DFT results

Task: estimate the RPBE result for an individual Mo adatom on Cu(100) in the presence of 0.25 ML of coadsorbed N (remark: the same calculation in r2SCAN+rVV10 missed its lab check on metal adatoms; the adatom is metastable, as it's lower once it enters or rearranges the surface; the added element's arrangement is assumed).
Answer: adatom adsorption energy E_ads (gas-phase atom as zero, negative if bound) -5.009 eV

Q: What does RPBE give for an isolated Ag adatom on 2 ML of pseudomorphic Ag on W(110) (remark: the same calculation in r2SCAN+rVV10 missed its lab check on metal adatoms; the added element's arrangement is assumed)?
A: The adatom adsorption energy E_ads (gas-phase atom as zero, negative if bound) is -1.674 eV.

Task: estimate the DFT-PBEsol result for the Cu monomer on Ru(0001) with a quarter of the first-layer atoms replaced by Zn (remark: the same calculation in r2SCAN+rVV10 missed its lab check on metal adatoms; the added element's arrangement is assumed).
Answer: adatom adsorption energy E_ads (gas-phase atom as zero, negative if bound) -3.556 eV